crystal, symmetry, functional, result
monoclinic Ce2Mo2C3, #12, DFT-r2SCAN, electric field gradient V_zz at Mo -17.3 ×10²¹ V/m²; (V_xx − V_yy)/V_zz at the Mo site 0.05; Mo quadrupolar coupling magnitude 9.23 MHz; highest NQR transition frequency for Mo 2.77 MHz
hexagonal La2YCu6, #191, DFT-r2SCAN, electric field gradient V_zz at La 2.02 ×10²¹ V/m²; (V_xx − V_yy)/V_zz at the La site 0.00; La quadrupolar coupling magnitude 10.0 MHz; highest NQR transition frequency for La 2.15 MHz; electric field gradient V_zz at Y -2.04 ×10²¹ V/m²; (V_xx − V_yy)/V_zz at the Y site 0.00
trigonal Cs2GdYS4, #164, r2SCAN+rVV10, electric field gradient V_zz at Cs -17.8 ×10²¹ V/m²; (V_xx − V_yy)/V_zz at the Cs site 0.00; Cs quadrupolar coupling magnitude 1.48 MHz; highest NQR transition frequency for Cs 0.317 MHz; electric field gradient V_zz at Gd 4.91 ×10²¹ V/m²; (V_xx − V_yy)/V_zz at the Gd site 0.01
GdAlO3, Imma, DFT-r2SCAN, electric field gradient V_zz at Gd -13.3 ×10²¹ V/m²; (V_xx − V_yy)/V_zz at the Gd site 0.60; Gd quadrupolar coupling magnitude 409 MHz; highest NQR transition frequency for Gd 217 MHz; electric field gradient V_zz at Al -0.27 ×10²¹ V/m²; (V_xx − V_yy)/V_zz at the Al site 0.47
Nb6GaSn, Amm2, DFT-r2SCAN, electric field gradient V_zz at Ga 1.77 ×10²¹ V/m²; (V_xx − V_yy)/V_zz at the Ga site 0.05; Ga quadrupolar coupling magnitude 7.32 MHz; highest NQR transition frequency for Ga 3.66 MHz; electric field gradient V_zz at Sn -0.99 ×10²¹ V/m²; (V_xx − V_yy)/V_zz at the Sn site 0.56
rhombohedral Rb4SrBr6, #167, r2SCAN+rVV10, electric field gradient V_zz at Sr -0.148 ×10²¹ V/m²; (V_xx − V_yy)/V_zz at the Sr site 0.00; Sr quadrupolar coupling magnitude 1.09 MHz; highest NQR transition frequency for Sr 0.182 MHz; electric field gradient V_zz at Br 2.34 ×10²¹ V/m²; (V_xx − V_yy)/V_zz at the Br site 0.99
LaAc5P6, C2/m, r2SCAN+rVV10, electric field gradient V_zz at La -0.144 ×10²¹ V/m²; (V_xx − V_yy)/V_zz at the La site 0.65; La quadrupolar coupling magnitude 0.715 MHz; highest NQR transition frequency for La 0.147 MHz
orthorhombic Mg2Pt3Zn, #65, DFT-r2SCAN, electric field gradient V_zz at Zn -2.10 ×10²¹ V/m²; (V_xx − V_yy)/V_zz at the Zn site 0.04; Zn quadrupolar coupling magnitude 6.19 MHz; highest NQR transition frequency for Zn 1.86 MHz
monoclinic SbPF6, #6, r2SCAN+rVV10, electric field gradient V_zz at Sb -41.5 ×10²¹ V/m²; (V_xx − V_yy)/V_zz at the Sb site 0.34; Sb quadrupolar coupling magnitude 545 MHz; highest NQR transition frequency for Sb 160 MHz; electric field gradient V_zz at P -16.4 ×10²¹ V/m²; (V_xx − V_yy)/V_zz at the P site 0.03
orthorhombic RbNp2Cl11, #72, r2SCAN+U, electric field gradient V_zz at Rb 1.08 ×10²¹ V/m²; (V_xx − V_yy)/V_zz at the Rb site 0.61; Rb quadrupolar coupling magnitude 3.48 MHz; highest NQR transition frequency for Rb 1.84 MHz
trigonal CsPbYBr6, #149, r2SCAN+rVV10, electric field gradient V_zz at Cs -0.22 ×10²¹ V/m²; (V_xx − V_yy)/V_zz at the Cs site 0.00; Cs quadrupolar coupling magnitude 0.018 MHz; highest NQR transition frequency for Cs 0.004 MHz; electric field gradient V_zz at Pb 1.40 ×10²¹ V/m²; (V_xx − V_yy)/V_zz at the Pb site 0.00
rhombohedral Ba6RhPd2Pt, #146, DFT-r2SCAN, electric field gradient V_zz at Rh -1.73 ×10²¹ V/m²; (V_xx − V_yy)/V_zz at the Rh site 0.00
orthorhombic Ru2GaB, #63, DFT-r2SCAN, electric field gradient V_zz at Ru -6.95 ×10²¹ V/m²; (V_xx − V_yy)/V_zz at the Ru site 0.18; Ru quadrupolar coupling magnitude 77.3 MHz; highest NQR transition frequency for Ru 23.0 MHz; electric field gradient V_zz at Ga 0.89 ×10²¹ V/m²; (V_xx − V_yy)/V_zz at the Ga site 0.94
Ca2CeS4, Pbam, DFT-r2SCAN, electric field gradient V_zz at Ca 1.61 ×10²¹ V/m²; (V_xx − V_yy)/V_zz at the Ca site 0.60; Ca quadrupolar coupling magnitude 1.59 MHz; highest NQR transition frequency for Ca 0.327 MHz; electric field gradient V_zz at Ce 8.93 ×10²¹ V/m²; (V_xx − V_yy)/V_zz at the Ce site 0.49
orthorhombic BaZr2Se4, #63, r2SCAN+rVV10, electric field gradient V_zz at Ba 6.37 ×10²¹ V/m²; (V_xx − V_yy)/V_zz at the Ba site 0.08; Ba quadrupolar coupling magnitude 36.4 MHz; highest NQR transition frequency for Ba 18.2 MHz; electric field gradient V_zz at Zr -3.37 ×10²¹ V/m²; (V_xx − V_yy)/V_zz at the Zr site 0.89
rhombohedral W2Cr3Si, #166, DFT-r2SCAN, electric field gradient V_zz at W -8.28 ×10²¹ V/m²; (V_xx − V_yy)/V_zz at the W site 0.05; electric field gradient V_zz at Cr 4.44 ×10²¹ V/m²; (V_xx − V_yy)/V_zz at the Cr site 0.87; Cr quadrupolar coupling magnitude 16.1 MHz; highest NQR transition frequency for Cr 9.00 MHz
triclinic CoSc6Br10, #2, r2SCAN+rVV10, electric field gradient V_zz at Co 12.2 ×10²¹ V/m²; (V_xx − V_yy)/V_zz at the Co site 0.05; Co quadrupolar coupling magnitude 124 MHz; highest NQR transition frequency for Co 26.5 MHz
monoclinic Na(N2H4)2(BH4), #9, DFT-r2SCAN, electric field gradient V_zz at Na -0.74 ×10²¹ V/m²; (V_xx − V_yy)/V_zz at the Na site 0.17; Na quadrupolar coupling magnitude 1.87 MHz; highest NQR transition frequency for Na 0.939 MHz; electric field gradient V_zz at B 0.09 ×10²¹ V/m²; (V_xx − V_yy)/V_zz at the B site 0.52
C16H16CaO5S, Cmc21, r2SCAN+rVV10, electric field gradient V_zz at Ca -1.44 ×10²¹ V/m²; (V_xx − V_yy)/V_zz at the Ca site 0.79; Ca quadrupolar coupling magnitude 1.42 MHz; highest NQR transition frequency for Ca 0.285 MHz; electric field gradient V_zz at S -20.4 ×10²¹ V/m²; (V_xx − V_yy)/V_zz at the S site 0.42
CsBiZnTe3, Cmcm, r2SCAN+rVV10, electric field gradient V_zz at Cs 3.88 ×10²¹ V/m²; (V_xx − V_yy)/V_zz at the Cs site 0.32; Cs quadrupolar coupling magnitude 0.322 MHz; highest NQR transition frequency for Cs 0.068 MHz; electric field gradient V_zz at Bi 15.6 ×10²¹ V/m²; (V_xx − V_yy)/V_zz at the Bi site 0.03
trigonal Y3SbS2, #164, DFT-r2SCAN, electric field gradient V_zz at Sb 2.58 ×10²¹ V/m²; (V_xx − V_yy)/V_zz at the Sb site 0.00; Sb quadrupolar coupling magnitude 33.8 MHz; highest NQR transition frequency for Sb 10.1 MHz; electric field gradient V_zz at S -1.30 ×10²¹ V/m²; (V_xx − V_yy)/V_zz at the S site 0.00
hexagonal Zr2V3Pt, #194, DFT-r2SCAN, electric field gradient V_zz at Zr -3.39 ×10²¹ V/m²; (V_xx − V_yy)/V_zz at the Zr site 0.11; Zr quadrupolar coupling magnitude 14.4 MHz; highest NQR transition frequency for Zr 4.32 MHz; electric field gradient V_zz at V -2.10 ×10²¹ V/m²; (V_xx − V_yy)/V_zz at the V site 0.64
rhombohedral Cs2PaU3O12, #166, DFT-r2SCAN, electric field gradient V_zz at Cs -0.25 ×10²¹ V/m²; (V_xx − V_yy)/V_zz at the Cs site 0.00; Cs quadrupolar coupling magnitude 0.021 MHz; highest NQR transition frequency for Cs 0.004 MHz
monoclinic lithium ammonium monofluorophosphate, #14, r2SCAN+rVV10, electric field gradient V_zz at N -0.54 ×10²¹ V/m²; (V_xx − V_yy)/V_zz at the N site 0.90; N quadrupolar coupling magnitude 0.266 MHz; highest NQR transition frequency for N 0.260 MHz; electric field gradient V_zz at F 16.3 ×10²¹ V/m²; (V_xx − V_yy)/V_zz at the F site 0.02
monoclinic Mn5SnO8, #5, r2SCAN+U, electric field gradient V_zz at Sn -1.22 ×10²¹ V/m²; (V_xx − V_yy)/V_zz at the Sn site 0.44
orthorhombic NbPdZn, #63, DFT-r2SCAN, electric field gradient V_zz at Nb 7.35 ×10²¹ V/m²; (V_xx − V_yy)/V_zz at the Nb site 0.01; Nb quadrupolar coupling magnitude 56.8 MHz; highest NQR transition frequency for Nb 9.47 MHz; electric field gradient V_zz at Pd 4.45 ×10²¹ V/m²; (V_xx − V_yy)/V_zz at the Pd site 0.42
monoclinic Sr2Zn2AsP2, #12, DFT-r2SCAN, electric field gradient V_zz at As 29.9 ×10²¹ V/m²; (V_xx − V_yy)/V_zz at the As site 0.60; As quadrupolar coupling magnitude 225 MHz; highest NQR transition frequency for As 119 MHz
CsYTiS4, P21/m, r2SCAN+rVV10, electric field gradient V_zz at Cs -5.92 ×10²¹ V/m²; (V_xx − V_yy)/V_zz at the Cs site 0.95; Cs quadrupolar coupling magnitude 0.491 MHz; highest NQR transition frequency for Cs 0.095 MHz; electric field gradient V_zz at Y 6.56 ×10²¹ V/m²; (V_xx − V_yy)/V_zz at the Y site 0.78
orthorhombic Mn2O3F, #63, r2SCAN+U, electric field gradient V_zz at F 11.4 ×10²¹ V/m²; (V_xx − V_yy)/V_zz at the F site 0.65
monoclinic LaWO4F, #12, DFT-r2SCAN, electric field gradient V_zz at La -9.89 ×10²¹ V/m²; (V_xx − V_yy)/V_zz at the La site 0.03; La quadrupolar coupling magnitude 49.3 MHz; highest NQR transition frequency for La 10.6 MHz; electric field gradient V_zz at W 16.3 ×10²¹ V/m²; (V_xx − V_yy)/V_zz at the W site 0.40
monoclinic SrCdZnO3, #11, DFT-r2SCAN, electric field gradient V_zz at Zn 4.91 ×10²¹ V/m²; (V_xx − V_yy)/V_zz at the Zn site 0.07; Zn quadrupolar coupling magnitude 14.5 MHz; highest NQR transition frequency for Zn 4.34 MHz
tetragonal ZrNbAl6, #123, DFT-r2SCAN, electric field gradient V_zz at Zr -3.22 ×10²¹ V/m²; (V_xx − V_yy)/V_zz at the Zr site 0.00; Zr quadrupolar coupling magnitude 13.7 MHz; highest NQR transition frequency for Zr 4.11 MHz; electric field gradient V_zz at Nb -9.16 ×10²¹ V/m²; (V_xx − V_yy)/V_zz at the Nb site 0.00